Computed values

With r2SCAN, we obtain for Li4U3NpS8 (R-3m) a 3p orbital population per S atom (occupied states) of 4.7 and a barycentre of the filled part of the S 3p band referenced to the Fermi energy of -4.10 eV.